Computed values

At the HSE level, a substitutional Mn dopant in Si (charge -2, spin 5/2, about Td symmetry, nucleus: Si with 4 Si at 2.35 to 2.36 Å, 7.71 Å from the atom with the most spin, mean of 12 alike) (remark: the isotropic part lacks core polarization) shows a ²⁹Si Fermi contact term of -0.53 MHz and an anisotropic HF interaction constant b for ²⁹Si (defined by A∥ = a + 2b) of -0.10 MHz.